Compound; Case; Method; Remark; Result
H interstitial in a TiN(001)/monoclinic HfO2(010)/TiN(001) stack containing 7.5 additional O per nm²; 6.6 Å from the electrode's outer plane at interface 1, in the monoclinic HfO2, 9.4×10¹³ per cm²; r²SCAN; one site in one model; "stable charge state for EF at the electrode Fermi level 1 e; number of electrons donated to the metal gate by the defect, Bader partitioning 0.36; charge state of the H atom by Bader charge partitioning 0.58 e; nearest-neighbor distance of the H atom, to O 0.970 Å"
interstitial F in a stack of monoclinic ZrO2(010) between TiN(001) electrodes with 5.5 more O per nm²; 10.8 Å from the electrode's outer plane at interface 1, in the monoclinic ZrO2, 9.2×10¹³ per cm²; LAK; one site in one model; "stable charge state for EF at the electrode Fermi level -1 e; number of electrons donated to the metal gate by the defect, Bader partitioning -0.36; charge state of the F atom by Bader charge partitioning -0.81 e"